Simulation summary

SrAlSn [P3m1] | r²SCAN | volume 29 Å³/atom
LiPd [Cmmm] | r²SCAN | theoretical band gap 0.0 eV
bcc Nb | r²SCAN | net moment 0.0 μB/atom
SrHgS2 [R-3m] | HSE06 | theoretical least direct gap 3.83 eV | density 4.27 g/cm³ | energy above competing phases 36 meV/atom
cubic TlMgLa2 [Fm-3m, #225] | PBEsol | density 7.05 g/cm³ | states at Fermi level 1.08 per eV per atom
rhombohedral Bi2ZnK4 [R-3m, #166] | HSE06 | theoretical band gap 1.0 eV
tetragonal In3Li [I4/mmm, #139] | r²SCAN, for the best-conducting or the mean polarisation | energy of the lowest plasmon for the best-conducting or the mean polarisation 11.34 eV
hexagonal SnHgDy [P-62m, #189] | r²SCAN | volume 25 Å³/atom